Formula, Case, Theory, Remark, Classical (Franck-Condon) emission energy for radiative hole capture at charge -1 [eV]
baddeleyite-type HfO2, "W-for-Hf substitution (W_Hf), net spin 2 μB at charge 0 and 3 μB at charge -1", HISS, a lower electronic state was found; the host also self-traps holes; such values missed their lab check, 4.02